{"compound": "fluorinated monoclinic HfO2(-111) surface with 18.3 F atoms per nm²", "system": "one impact of a neutral 15 eV Ar atom, incident along the normal, aimed at a point 0.1 Å from the highest atom, which is F, on a line that passes 0.08 Å from F 1.8 Å above the top and 0.69 Å from Hf at the top, slab at 0 K, at the moment of the greatest force on the projectile", "method": "r2SCAN molecular dynamics", "remark": "one trajectory, not a mean", "force on the bombarding species [eV/Å]": 20.6, "distance r from the incident particle to the nearest F atom [Å]": 1.67, "signed depth of the projectile from the uppermost host atom (positive downward) [Å]": -3.11}
{"compound": "bare W(100) surface", "system": "one impact of a neutral 8 eV He atom, incident along the normal, on a line that passes 0.53 Å from W at the top and 1.73 Å from W 1.5 Å below the top, slab at 0 K, at the moment of the greatest force on the projectile", "method": "r2SCAN molecular dynamics", "remark": "one trajectory, not a mean", "force on the bombarding species [eV/Å]": 31.4, "distance r from the incident particle to the nearest W atom [Å]": 1.26, "signed depth of the projectile from the uppermost host atom (positive downward) [Å]": -1.12, "kinetic energy of the projectile [eV]": 1.13}
{"compound": "Si(100)-(2×1), with one Cl on each dimer atom", "system": "one impact of a neutral 50 eV Ar atom, incident along the normal, aimed at a point 0.1 Å from the highest atom, which is Cl, on a line that passes 0.10 Å from Cl 1.9 Å above the top and 0.67 Å from Si at the top, slab at 0 K, at the moment of the greatest force on the projectile", "method": "r2SCAN molecular dynamics", "remark": "one trajectory, not a mean", "force on the bombarding species [eV/Å]": 77.2, "distance r from the incident particle to the nearest Cl atom [Å]": 1.35, "signed depth of the projectile from the uppermost host atom (positive downward) [Å]": -3.05, "kinetic energy of the projectile [eV]": 12.78}